formula & space group & method & remark & formation enthalpy [eV/atom] & experiment \\
\hline
bismuth fluoride & P6$_3$/mmc, No. 194 & SevenNet-0+D3(BJ) (machine-learned potential) & - & -2.43 & BiF3 (phase not stated): formation enthalpy = -909.2 kJ/mol, or -2.356 eV/atom (298.15 K) \\
Al2 Bi1 Ga3 N6 & P3m1, No. 156 & PBE+D3(BJ) & doubtful: it includes the strain energy of another functional's geometry & -0.56 & - \\
SnGeS2 & R-3m & PBEsol & doubtful: it includes the strain energy of another functional's geometry & -0.39 & - \\
O6 Sb2 W1 & Aea2, No. 41 & PBEsol & - & -1.78 & - \\